When BiF₁₂MgSb [P1, triclinic] (-1.5% (001) biaxial strain) is calculated with r2SCAN+D3(BJ), the lowest q = 0 optical phonon frequency ν_opt (minus sign if imaginary) is 73.94 1/cm.

We ran PET-OMat-S (machine-learned potential) on C₃Sn₂Zr [Imm2, orthorhombic] and found that its lowest q = 0 optical phonon frequency ν_opt (minus sign if imaginary) is 117.4 1/cm, its average κ_L at 300 K is 54.33 W/(m·K) and its average κ_L at 300 K (isotopically pure) is 72.03 W/(m·K).

When As₂Ga₅N₂Sb [R3m, rhombohedral] ((0001) plane strained biaxially by +2%, remaining dimensions unchanged) is calculated with SevenNet-0 (machine-learned potential), the lowest q = 0 optical phonon frequency ν_opt (minus sign if imaginary) is 29.81 1/cm.

When Cd5Se3Te2 [Imm2] (+1.6% biaxial strain in the (010) plane, other dimensions held) is calculated with HSE06, the lowest q = 0 optical phonon frequency ν_opt (minus sign if imaginary) is 33.42 1/cm.

When Cd₂MgTe₄Zn [R3m, rhombohedral] is calculated with PBEsol, the lowest q = 0 optical phonon frequency ν_opt (minus sign if imaginary) is 23.89 1/cm.

We ran PBEsol on B₇NP₆ [R3, rhombohedral] and found that its lowest q = 0 optical phonon frequency ν_opt (minus sign if imaginary) is 300.4 1/cm, its mean clamped-ion dielectric constant is 9.266, its static refractive index n(0) averaged over directions is 3.044 and its refractive index difference n_e − n_o is 0.013.

We ran PBEsol on AgIr₂Mg₃ [P4/mmm, tetragonal] and found that its lowest q = 0 optical phonon frequency ν_opt (minus sign if imaginary) is 86.68 1/cm, its phonon-limited basal-plane resistivity at 300 K is 6.705 micro-ohm cm, its c-axis electron-phonon resistivity at 300 K is 6.762 micro-ohm cm, its electron-phonon coupling constant λ is 0.182 and its electron mean free path at 300 K is 20.91 nm.

When CuS₂Sc [I4̄2d, tetragonal] is calculated with HSE06, the lowest q = 0 optical phonon frequency ν_opt (minus sign if imaginary) is 64.72 1/cm.